Simulation summary

| crystal | system | method | remark | result |
|---|---|---|---|---|
| tetragonal (P42/nmc) ZrO2 with Nd on 6.25% of the cation sites and compensating vacancies on 1.56% of the O sites | clamped to the polar phase's (111) plane at +2% biaxial strain, in its own lowest orientation, one quasi-random Zr30Nd2O63 cell | r²SCAN+rVV10 | the tetragonal cell is distorted, and is tetragonal only on average | V/N_cation 34.82 Å³; average in-plane stress (positive = tensile, negative = compressive) 2.9 GPa |
| Si/C co-substituted wurtzite AlN (2.08% of cation sites Si, 2.08% of anion sites C) | stress-free, one quasi-random Al47SiCN47 cell, lowest unconstrained path found for polarization reversal in 48 formula units | r²SCAN+rVV10 | - | V/N_cation at the transition state 21.17 Å³; c/a (TS) 1.622; calculated band gap (at the transition state) 4.21 eV |